Calculated properties

trigonal VSn4S9Se (space group P3m1), (0001) in-plane biaxial strain of -2.4% / DFT (LDA) / density of states within about 0.4 eV of the Fermi energy 0.177 states/eV per atom / spin polarization ratio near the Fermi energy 58.14 % / maximum site-projected spin moment 1.028 Bohr magnetons
tetragonal intermetallic CoCuAl2 (space group P4/mmm), uniaxially strained by +3% along [001], zero transverse strain / DFT-PBE / net spin moment 0.12 μ_B/atom
tetragonal B2PN (space group P-4m2), -2.4% biaxial (001) strain at constant perpendicular cell length / DFT-PBEsol / E_strain 18.45 meV/atom / half-trace of the in-plane stress tensor (compression negative) -14.75 GPa
hexagonal silica (space group P6_322) / DFT-PBEsol / unit cell dimension a 5.056 angstrom / lattice constant c 8.650 angstrom / density 2.084 g/cm^3 / nearest-neighbor distance averaged over all atoms 1.624 angstrom / d_min(Si–any atom) 1.618 angstrom; vs measured: a = 5.01 Å (β-tridymite (intermediate)); SiO2 (amorphous, fused quartz): density = 2200 kg/m³, or 2.2 g/cm³ (298 K)
trigonal La2YLuO6 (lanthanum yttrium lutetium oxide) (space group P3m1), (0001) in-plane biaxial strain of -2.25% / DFT-PBE / atomic volume 14.8 Å3/atom
Fe3Pt2Ni3 (space group P4mm), -1.5% uniaxial strain along [110] / DFT-PBEsol / atomic volume 12.0 Å3/atom
NbWO4 (space group Cmmm), +1.5% uniaxial strain along [100] / DFT-PBEsol / unit cell dimension a 7.087 angstrom / unit cell dimension b 7.047 angstrom / lattice constant c 2.749 angstrom / density 8.242 g/cm^3 / nearest-neighbor distance averaged over all atoms 2.001 angstrom / minimum first-shell coordination distance d_min of W 1.978 angstrom
RuCoSi4 (space group P4/mmm) / DFT-PBEsol / formation energy per atom -0.45 eV atom⁻¹
trigonal Al3P2Sb (space group P3m1) / DFT (LDA) / atomic volume 22.6 Å3/atom
cubic manganese gallium nitride (space group Pm-3m) / DFT-PBE / unit cell dimension a 3.769 angstrom / density 7.709 g/cm^3 / nearest-neighbor distance averaged over all atoms 2.041 angstrom; vs measured: a = 3.903 Å (perovskite type, powder, 293 K)
orthorhombic Ti2PdPtGeSi (space group Pmm2) / PET-OMat-S (machine-learned potential) / atomic volume 17.4 Å3/atom
Cd2HgS2Se (space group Imm2) / DFT-PBEsol / density 6.021 g/cm^3 / nearest-neighbor distance averaged over all atoms 2.550 angstrom / unit cell dimension a 4.199 angstrom / unit cell dimension b 12.59 angstrom / lattice constant c 5.933 angstrom / mean bond length between the Hg site and its 4 nearest neighbours 2.598 angstrom